r²SCAN run on NaSH in P21/m finished: B/G = 2.05, longitudinal elastic wave velocity (vl) = 4.55 km s⁻¹, transverse speed of sound = 2.47 km s⁻¹, vm = 2.76 km s⁻¹, Debye temperature (ΘD) = 319 K, minimum lattice thermal conductivity = 0.80 W/m·K